Q: What does DD-PBE0 on HSE06 geometries give for interstitial N paired with substitutional B on the Ga site in gallium nitride (charge 0, spin 1/2, about Cs symmetry, nucleus: Ga with 4 N at 1.91 to 2.01 Å, 2.41 Å from the atom with the most spin, mean of 2 alike)?
A: The nuclear quadrupole coupling constant (NQCC) of gallium-69 is 34.7 MHz and the local spin population from Voronoi analysis is 0.018 electrons.

Q: What does DD-PBE0 on HSE06 geometries give for a Zn antisite on the Ga site paired with substitutional N on the O site in monoclinic IGZO [P2/m] (Ga and Zn ordered in rows, charge +3, spin 1/2, on the O site with 1 Ga and 3 In at a mean 2.15 Å, about C1 symmetry, nucleus: Ga with 5 O at 1.85 to 2.23 Å, 3.52 Å from the atom with the most spin)?
A: The nuclear quadrupole coupling constant (NQCC) of gallium-69 is 20.7 MHz and the local spin population from Voronoi analysis is 0.000 electrons.